PbSb2O6-type strontium metaantimonate (P-31m) by r2SCAN => magnitude of C$_{Q}$(Sb) 52.5 MHz, position of the highest-frequency peak in the antimony NQR spectrum 15.7 MHz, V$_{zz}$ at the O nucleus -8.64 ×10²¹ V/m², O quadrupolar asymmetry parameter η$_{Q}$ 0.93, magnitude of C$_{Q}$(O) 5.35 MHz, position of the highest-frequency peak in the oxygen NQR spectrum 1.43 MHz
Sc3Ni2CuZn3 (P-62m) by r2SCAN => magnitude of C$_{Q}$(Ni) 23.5 MHz, position of the highest-frequency peak in the nickel NQR spectrum 11.7 MHz, V$_{zz}$ at the Cu nucleus 0.45 ×10²¹ V/m², Cu quadrupolar asymmetry parameter η$_{Q}$ 0.00, magnitude of C$_{Q}$(Cu) 2.39 MHz, position of the highest-frequency peak in the copper NQR spectrum 1.19 MHz
Pu$_{3}$ScRb$_{2}$O$_{12}$ (C2/m) by r2SCAN+U => magnitude of C$_{Q}$(Sc) 12.4 MHz, position of the highest-frequency peak in the scandium NQR spectrum 2.58 MHz
TiLa$_{3}$As$_{5}$ (P6$_{3}$/mcm) by r2SCAN => magnitude of C$_{Q}$(Ti) 16.9 MHz, position of the highest-frequency peak in the titanium NQR spectrum 3.62 MHz
C$_{14}$H$_{12}$N$_{2}$O$_{6}$Zn (C2/c) by r2SCAN+rVV10 => magnitude of C$_{Q}$(Zn) 23.7 MHz, position of the highest-frequency peak in the zinc NQR spectrum 7.12 MHz
Pd$_{6}$MnMg$_{2}$ (P4$_{2}$/mnm) by r2SCAN => magnitude of C$_{Q}$(Mn) 11.5 MHz, position of the highest-frequency peak in the manganese NQR spectrum 3.18 MHz
IrMgSr$_{3}$O$_{6}$ (R-3c) by r2SCAN => magnitude of C$_{Q}$(Mg) 7.44 MHz, position of the highest-frequency peak in the magnesium NQR spectrum 2.21 MHz, V$_{zz}$ at the O nucleus 8.48 ×10²¹ V/m², O quadrupolar asymmetry parameter η$_{Q}$ 0.19, magnitude of C$_{Q}$(O) 5.25 MHz, position of the highest-frequency peak in the oxygen NQR spectrum 1.56 MHz
ThBr3Cl (C2/m) by r2SCAN+rVV10 => magnitude of C$_{Q}$(Cl) 4.47 MHz, position of the highest-frequency peak in the chlorine NQR spectrum 2.24 MHz
ScNi$_{2}$Ac$_{3}$O$_{9}$ (P-3m1) by r2SCAN+U => magnitude of C$_{Q}$(Sc) 2.47 MHz, position of the highest-frequency peak in the scandium NQR spectrum 0.530 MHz
NbRaFrS$_{4}$ (P2$_{1}$/m) by r2SCAN+rVV10 => magnitude of C$_{Q}$(Nb) 31.9 MHz, position of the highest-frequency peak in the niobium NQR spectrum 5.13 MHz
MoBi$_{2}$SbO$_{8}$ (Cmmm) by r2SCAN+U => magnitude of C$_{Q}$(Mo) 11.0 MHz, position of the highest-frequency peak in the molybdenum NQR spectrum 3.08 MHz, V$_{zz}$ at the Sb nucleus 9.08 ×10²¹ V/m², Sb quadrupolar asymmetry parameter η$_{Q}$ 0.87, magnitude of C$_{Q}$(Sb) 119 MHz, position of the highest-frequency peak in the antimony NQR spectrum 32.2 MHz
ThBaRb$_{2}$Se$_{4}$ (P2/m) by r2SCAN+rVV10 => magnitude of C$_{Q}$(Th) 1436 MHz, position of the highest-frequency peak in the thorium NQR spectrum 382 MHz
BiBSe$_{3}$O$_{9}$ (P2$_{1}$/c) by r2SCAN => magnitude of C$_{Q}$(B) 0.427 MHz, position of the highest-frequency peak in the boron NQR spectrum 0.232 MHz
C$_{9}$H$_{24}$CoNP$_{2}$S (P-1) by r2SCAN+rVV10 => magnitude of C$_{Q}$(Co) 48.2 MHz, position of the highest-frequency peak in the cobalt NQR spectrum 9.96 MHz, V$_{zz}$ at the S nucleus 22.1 ×10²¹ V/m², S quadrupolar asymmetry parameter η$_{Q}$ 0.42, magnitude of C$_{Q}$(S) 37.0 MHz, position of the highest-frequency peak in the sulfur NQR spectrum 19.0 MHz
CuPdOSe (P4/nmm) by r2SCAN => magnitude of C$_{Q}$(O) 10.4 MHz, position of the highest-frequency peak in the oxygen NQR spectrum 3.11 MHz, V$_{zz}$ at the Se nucleus 27.2 ×10²¹ V/m², Se quadrupolar asymmetry parameter η$_{Q}$ 0.00
Hf2Zr4Ti (C2/m) by r2SCAN => magnitude of C$_{Q}$(Ti) 5.57 MHz, position of the highest-frequency peak in the titanium NQR spectrum 1.18 MHz
Ir$_{2}$Ta$_{2}$Sr (I4/mmm) by r2SCAN => magnitude of C$_{Q}$(Ta) 1966 MHz, position of the highest-frequency peak in the tantalum NQR spectrum 421 MHz
K3Ti2NbO8 (P-3m1) by r2SCAN => magnitude of C$_{Q}$(Nb) 9.20 MHz, position of the highest-frequency peak in the niobium NQR spectrum 1.53 MHz
CuPd$_{6}$Mn$_{2}$ (P4$_{2}$/mnm) by r2SCAN => magnitude of C$_{Q}$(Cu) 9.62 MHz, position of the highest-frequency peak in the copper NQR spectrum 5.13 MHz
Sr3Ga3NbSi2O14 (P321) by r2SCAN => magnitude of C$_{Q}$(Ga) 25.0 MHz, position of the highest-frequency peak in the gallium NQR spectrum 12.5 MHz, V$_{zz}$ at the Nb nucleus -4.70 ×10²¹ V/m², Nb quadrupolar asymmetry parameter η$_{Q}$ 0.00, magnitude of C$_{Q}$(Nb) 36.4 MHz, position of the highest-frequency peak in the niobium NQR spectrum 6.06 MHz
CuGaO$_{2}$ (copper(I) gallium oxide) (I-42d) by r2SCAN => magnitude of C$_{Q}$(Ga) 5.48 MHz, position of the highest-frequency peak in the gallium NQR spectrum 2.74 MHz, V$_{zz}$ at the O nucleus 4.31 ×10²¹ V/m², O quadrupolar asymmetry parameter η$_{Q}$ 0.95, magnitude of C$_{Q}$(O) 2.67 MHz, position of the highest-frequency peak in the oxygen NQR spectrum 0.711 MHz
BiAu$_{2}$Cs$_{4}$As (Amm2) by r2SCAN+rVV10 => magnitude of C$_{Q}$(As) 80.0 MHz, position of the highest-frequency peak in the arsenic NQR spectrum 40.5 MHz
MnTi$_{2}$Si$_{3}$ (P6$_{3}$/mmc) by r2SCAN => magnitude of C$_{Q}$(Mn) 13.1 MHz, position of the highest-frequency peak in the manganese NQR spectrum 3.89 MHz, V$_{zz}$ at the Si nucleus -4.09 ×10²¹ V/m², Si quadrupolar asymmetry parameter η$_{Q}$ 0.10
nickelboussingaultite ((NH$_{4}$)$_{2}$Ni(SO$_{4}$)$_{2}$·6H$_{2}$O) by r2SCAN+U+rVV10 => magnitude of C$_{Q}$(Ni) 4.57 MHz, position of the highest-frequency peak in the nickel NQR spectrum 2.34 MHz, V$_{zz}$ at the S nucleus -1.23 ×10²¹ V/m², S quadrupolar asymmetry parameter η$_{Q}$ 0.26, magnitude of C$_{Q}$(S) 2.07 MHz, position of the highest-frequency peak in the sulfur NQR spectrum 1.05 MHz